DFT results

DFT-r2SCAN run on Ag2BeSnSe4 (I-4) finished: formation energy = -0.45 eV/atom
DFT-r2SCAN run on O1 Rh1 Zr3 (No. 63) finished: free path beyond which half of the heat is carried at 300 K by the Boltzmann equation in r2SCAN = 28.2 nm, share of the heat-carrying phonons' scattering that is by four-phonon collisions at 300 K by the Boltzmann equation in r2SCAN = 5.2 %
r2SCAN, for the best-conducting or the mean polarisation run on ordered UGa₁.₅Al₀.₅ (No. 194) (remark: above a zero of ε1 at 0.32 eV that is too damped to count) finished: energy of the lowest plasmon for the best-conducting or the mean polarisation = 14.83 eV
DFT-r2SCAN run on Sn2 Te5 (No. 166) finished: volume = 33.8 Å³/atom
r2SCAN+rVV10 run on Ca2 Pt2 Zn1 (No. 71) finished: bulk modulus = 91 GPa
r2SCAN, static, by perturbation theory run on 4H-ZnS finished: static d for like polarisations in the best direction = 11.39 pm/V, powder's static d = 5.76 pm/V
r2SCAN+rVV10 run on MgCd2ZnSe4 (I-42m) finished: volume = 26.2 Å³/atom
anisotropic Eliashberg theory in r2SCAN run on Ba3Ga2Al3 (P63/mmc) finished: superconducting temperature by anisotropic Eliashberg theory in r2SCAN = 1.9 K
DFT-r2SCAN run on Cs2 Li2 O4 Ti1 (No. 2) finished: net magnetic moment = 0.00 μB/atom
DFT-r2SCAN run on Ga3 Hf2 Sc1(110) (No. 38) finished: work function = 4.46 eV
DFT-r2SCAN run on Cu3 Tb7 Te12 (No. 1) finished: formation energy = -1.35 eV/atom
DFT-r2SCAN run on Ag1 Ba1 Sc1 Te3 (No. 63) finished: formation energy = -1.34 eV/atom